Computed values

Q: What does r2SCAN give for CaAu10Bi in Pmmm?
A: The mean interband ε2 from 800 to 2500 nm is 45.

Q: What does r2SCAN give for LuNbOs2 in P4/mmm?
A: The mean interband ε2 from 800 to 2500 nm is 18.

Task: estimate the r2SCAN result for Hf6BAs2 in P-62m.
Answer: mean interband ε2 from 800 to 2500 nm 27

Q: What does r2SCAN give for Pd3Cu2Al in Cmmm?
A: The mean interband ε2 from 800 to 2500 nm is 33.

Q: What does r²SCAN+rVV10 give for Sr2Bi3 in Immm?
A: The mean interband ε2 from 800 to 2500 nm is 7.2.

Task: estimate the r2SCAN result for Hf2NbRu5B2 in P4/mbm.
Answer: mean interband ε2 from 800 to 2500 nm 15

Task: estimate the r2SCAN result for HfRhSi2 in Pnma.
Answer: mean interband ε2 from 800 to 2500 nm 23

Q: What does r2SCAN give for BaAuSn2 in Cmcm?
A: The mean interband ε2 from 800 to 2500 nm is 21.

Task: estimate the r2SCAN result for LaPtSn2 in Immm.
Answer: mean interband ε2 from 800 to 2500 nm 22

Q: What does r2SCAN give for BaSr2Au2 in P4/mbm?
A: The mean interband ε2 from 800 to 2500 nm is 35.

Q: What does r2SCAN give for HfPdAl in P-62m?
A: The mean interband ε2 from 800 to 2500 nm is 29.

Task: estimate the r2SCAN result for ZrPd5Au6 in Immm.
Answer: mean interband ε2 from 800 to 2500 nm 41

Q: What does r2SCAN give for AcCu2GeSi in I4mm?
A: The mean interband ε2 from 800 to 2500 nm is 17.

Q: What does r2SCAN give for La2Rh4CuSb3 in P-4m2?
A: The mean interband ε2 from 800 to 2500 nm is 33.

Q: What does r2SCAN give for Sc3CSeF in P21/m?
A: The mean interband ε2 from 800 to 2500 nm is 8.0.

Q: What does r2SCAN give for Sc6As2P3S in C2/m?
A: The mean interband ε2 from 800 to 2500 nm is 4.8.

Q: What does r2SCAN give for Pt4AlSi in P4/mmm?
A: The mean interband ε2 from 800 to 2500 nm is 30.

Q: What does r2SCAN give for Ta5NbRh2 in P-4m2?
A: The mean interband ε2 from 800 to 2500 nm is 58.

Q: What does r2SCAN give for ScPd5Se in P4/mmm?
A: The mean interband ε2 from 800 to 2500 nm is 29.

Q: What does r2SCAN give for La4Zn3Si5 in P-6m2?
A: The mean interband ε2 from 800 to 2500 nm is 27.

Q: What does r2SCAN give for AuGeS in Pmn21?
A: The mean interband ε2 from 800 to 2500 nm is 14.

Q: What does r2SCAN give for Sr2Ir5B4 in Fmmm?
A: The mean interband ε2 from 800 to 2500 nm is 16.

Q: What does r2SCAN give for Pd5Cu3 in Cmmm?
A: The mean interband ε2 from 800 to 2500 nm is 33.

Task: estimate the r2SCAN result for Ca3CuIn3Si2 in P-62m.
Answer: mean interband ε2 from 800 to 2500 nm 25